- Dy (10-11) deposited on CaGa$_2$As$_2$ (11-20): r2SCAN+rVV10 (remark: this method failed a lab check: work of separation) work of separation (WoS) 2.24 J m⁻²
- Pnnm OsSb2(110) on P-4m2 AlInP2(112) [zincblende (110)]: r2SCAN+rVV10 with HSE06 band edges hole barrier from OsSb$_2$ into AlInP$_2$ 0.22 eV, electron barrier from AlInP$_2$ into OsSb$_2$ -1.09 eV